Crystal & System & Functional & Remark & Result \\
\hline
vacant O site near the boundary between non-crystalline SiO$_2$ and non-crystalline InGaZnO$_4$ & mixed Si/Zn coordination (2 Si, 1 Zn), 1.6 Å inside a-SiO$_2$ from interface 1 & r²SCAN & one site in one model; one charge is only metastable; the same calculation in HSE06 missed its lab check & defect level (+2/0) above E$_V$ of a-InGaZnO$_4$ 2.22 eV \\
an O vacancy with added Cl near the interface of amorphous Al2O3 on amorphous InGaZnO4 & 6.4 Å into the amorphous InGaZnO4 from interface 1 & HSE06 & one site in one model; includes a wider rearrangement of the stack; this method missed its lab check & defect level (+3/+1) above E$_V$ of a-InGaZnO$_4$ 1.02 eV \\